Calculated properties

Cs<sub>2</sub>CdTe<sub>2</sub> (Ibam, No. 72) by r2SCAN meta-GGA -> cell volume per atom 47 Å³/atom
La3Au3BiSbPH3 (R3) by PBEsol+D3 -> cell volume per atom 19 Å³/atom
Zr<sub>3</sub>PtAl<sub>3</sub>Si<sub>2</sub> (P-62m, No. 189) by HSE06 hybrid DFT -> cell volume per atom 17 Å³/atom
Nb5Pb3 (Cmmm) by vdW-DF3-opt1 -> cell volume per atom 20 Å³/atom